{"compound": "the second intermediate in the aqueous oxidation of the Al-Sb bond of Al(OH)2(H2O)-SbH2 (a cluster model of AlSb) by H2O2", "system": "3 further explicit waters, etchant at 1 mol/L, multistep oxidation; at this point: with the bond whole and a new group other than water on the metal", "method": "B3LYP-D4/C-PCM", "Al-Sb bond distance (bond to the leaving group) [Å]": 2.664}